Simulation summary

BaSiN2 (Cmce), (010) face by RPBE (remark: on (010), nearest to Ba and N) → final-state energy EFS for H2 dissociation (adjacent fragments, RPBE) -0.24 eV
MnPt2Zn2Al2 intermetallic (R-3m), (01-15) face by RPBE (remark: on (01−15), next to Mn, Pt and Zn) → final-state energy EFS for H2 dissociation (adjacent fragments, RPBE) 0.07 eV
Co2Ir3 intermetallic (P63/mmc), (0001) face by RPBE (remark: on (0001), next to Ir) → final-state energy EFS for H2 dissociation (adjacent fragments, RPBE) -0.41 eV
Co3Ga4 intermetallic (I-4m2), (001) face by RPBE (remark: on the first side of (001), next to Co) → final-state energy EFS for H2 dissociation (adjacent fragments, RPBE) -0.07 eV
Ni3ZnGaAl intermetallic (P3m1), (11-20) face by RPBE (remark: on (11−20), next to Al and Ni) → final-state energy EFS for H2 dissociation (adjacent fragments, RPBE) -0.49 eV
Pd4InAl intermetallic (Pmc21), (010) face by RPBE (remark: on (010), next to Pd) → final-state energy EFS for H2 dissociation (adjacent fragments, RPBE) -0.04 eV
RhCuGa2 intermetallic (Cmme), (110) face by RPBE (remark: on (110), next to Cu and Rh) → final-state energy EFS for H2 dissociation (adjacent fragments, RPBE) 0.05 eV
Ru4Zn2Si3 (I4/mmm), (001) surface by RPBE (remark: on (001), next to Ru and Zn) → final-state energy EFS for H2 dissociation (adjacent fragments, RPBE) 0.71 eV
lithium magnesium oxide Li4MgO3 (Pbcn), (100) face by RPBE (remark: on (100), next to Li and O) → final-state energy EFS for H2 dissociation (adjacent fragments, RPBE) -0.05 eV
nickel copper zinc antimonide NiCu2ZnSb2 (I212121), (012) face by RPBE (remark: on (012), next to Cu, Ni and Zn) → final-state energy EFS for H2 dissociation (adjacent fragments, RPBE) 0.36 eV
Ta2WAu (P4/nmm), (001) surface by RPBE (remark: on (001), next to Au and Ta) → final-state energy EFS for H2 dissociation (adjacent fragments, RPBE) 0.33 eV
Ni3Ge2Si (P21/c), (100) face by RPBE (remark: on (100), next to Ge and Ni) → final-state energy EFS for H2 dissociation (adjacent fragments, RPBE) 0.67 eV